Calculated properties

Compound  Space group  Functional  C_abs/V of a small sphere in water (400–700 nm) [μm²/μm³]  C_abs/V of a small sphere in water (700–1350 nm) [μm²/μm³]
Sc2NiP  Amm2  DFT (r2SCAN)  17  5.8